Within SevenNet-0 (machine-learned potential), Bi4SiSe8 (F-43m) is found to have a bulk elastic modulus of 25 GPa.
Hf2TaPtS8 (P3m1, trigonal) was studied in rVV10, where its bulk elastic modulus equals 44 GPa.